First-principles data

Q: What does r2SCAN on HSE06 geometries give for interstitial H next to interstitial O in α-quartz SiO2 (P3221) (charge 0, spin 1/2, about C1 symmetry, nucleus: O with 2 Si at 1.60 to 1.61 Å, 2.32 Å from the atom with the most spin)?
A: The electric quadrupole interaction constant eQV_zz/h of O-17 is -5.31 MHz and the local spin population from Voronoi analysis is 0.073 electrons.

Q: What does rev-vdW-DF2 give for the reaction Al(CH3CH(CH2)CH3)F* → Al(CH3CH(CH2)CH3)* + F* on Al/Rh-terminated RhAl(110) (remark: this method puts whole depositions too far uphill)?
A: The ΔE of reaction with adsorbates at infinite separation is 0.70 eV.

Task: estimate the HSE06 ΔSCF on r2SCAN geometries result for an In atom (neighbours O at 1.99, 2.02, 2.15 and 2.24 Å; nearest metal Ga at 2.90 Å; 2.22 Å from the defect) at an O vacancy (charge +2; the missing O was bonded to 2 In and 1 Ga; nearest metals In at 2.2 Å, Ga at 2.3 Å, Zn at 2.8 Å and In at 3.3 Å) in low-density non-crystalline InGaZnO4 (mass density 4.75 g/cm³) (remark: not checked against measurements; a learned potential made the glass; includes a lasting rearrangement of the glass; without the cell's charged background, about 0.2 eV higher per unit of positive charge).
Answer: In 3d XPS binding energy shift vs. the mean over In atoms in the defect-free film 0.80 eV

Task: estimate the DFT-PBEsol result for rutile-structured TiO2 ((110) film clamped to the lattice of WO2, space group Imma, the ideal rutile cell's axes a ≤ b) (remark: the same calculation in PBEsol on the r2SCAN+rVV10 structure missed its lab check).
Answer: a-axis high-frequency permittivity ε∞ 6.25, ion-clamped dielectric constant along b 6.25 and cc component of the high-frequency dielectric tensor ε∞ 8.06

Q: What does r2SCAN on r2SCAN+rVV10 geometries give for an F atom (in FN; bonded to N) of reacted NF3 (split into FN (on O) and 2 × F (on Hf)) on OH-terminated m-HfO2(-111) (terminal OH: 2.3 nm⁻², bridging OH: 2.3 nm⁻²) (adsorbed at a surface density of 0.76 × 10¹⁴ per cm²) (remark: other products may be lower)?
A: The Bader charge on F in the ground state is -0.34 e.

Q: What does PBE0-D3(BJ) give for gaseous TiF3Cl?
A: The Ti-F internuclear separation (center-ligand) is 1.737 angstrom, the Ti-Cl internuclear separation (center-ligand) is 2.178 angstrom, the intrinsic atomic orbital charge on the central Ti is 1.65 e and the Bader partial charge on the Ti centre is 2.38 e.

Q: What does harmonic transition-state theory on optB88-vdW//rev-vdW-DF2 give for loss of one I atom from adsorbed Al(C2H5)2I to the surface, forming Al(C2H5)2* and I*, on Al-terminated Al3Ta(110) (remark: the same calculation in rev-vdW-DF2 missed its lab check on barriers)?
A: The base-10 logarithm of the forward reaction rate constant in s⁻¹ at 200 °C is 9.2, the base-10 logarithm of the forward reaction rate constant in s⁻¹ at 300 °C is 9.7, the base-10 logarithm of the forward reaction rate constant in s⁻¹ at 400 °C is 10.1, the base-10 logarithm of the per-site reverse rate constant in s⁻¹ at 300 °C and unit coverages is 11.1 and the common logarithm of the reaction probability per molecule striking the surface from the gas at 300 °C is 0.0.

Task: estimate the rev-vdW-DF2 result for N(CH3)2 adsorbed on Si-terminated tetragonal WSi2(112).
Answer: q_Bader(ads) -0.73 e, Δφ on adsorption at 1.24 nm² per adsorbate -0.38 eV and harmonic ν_max of the adsorbate 3007 cm^-1

Task: estimate the DD-PBE0 on HSE06 geometries result for the H_i–H_i pair in hexagonal boron nitride (measured cell parameters, net charge +1, electron spin 1/2, defect symmetry close to Cs) (remark: this charge is never the stable one).
Answer: net unpaired spin on all boron atoms combined 0.09 electrons, net unpaired spin on all hydrogen atoms combined 0.36 electrons and net unpaired spin on all nitrogen atoms combined 0.55 electrons

Q: What does rev-vdW-DF2 give for a coherent epitaxial Ag layer on clean TaC(100) (remark: the same calculation in r2SCAN+rVV10 missed its lab check on wetting)?
A: The ΔE per atom for adding monolayer 1 from unstrained bulk metal (< 0 for wetting) is 0.39 eV, the energy per atom to add ML 2, referenced to strain-free bulk metal is -0.09 eV, the energy per atom to add ML 3, referenced to strain-free bulk metal is -0.04 eV, the Δγ = (EML/sub − E_sub − N E_bulk)/A is 0.62 J m-2 and the adsorption energy per atom of the first monolayer, free-atom reference (positive = exothermic) is 2.38 eV.

Q: What does DFT-HSE06 give for Ti on Si's site in beta-Si3N4 (P63/m) (remark: this method missed its lab check on levels)?
A: The spectral width of the emission at T = 300 K (h⁺ capture, initial q = -1) is 0.68 eV.

Task: estimate the CCSD(T)//ωB97X-D3(BJ) result for the gas-phase dissociative ionization e⁻ + GaH2Ph → GaH2 + Ph⁺ + 2 e⁻ (remark: not checked against measurements).
Answer: thermodynamic threshold energy at 0 K 12.02 eV